rhombohedral CSi11 [#146] / DFT (LDA) / crystal density 2.518 g/cm^3 / mean nearest-neighbour (NN) spacing 2.144 angstrom / unit-cell parameter a 6.347 angstrom / cell parameter along the c axis 18.20 angstrom / average of the 4 shortest interatomic distances from the C site 1.952 angstrom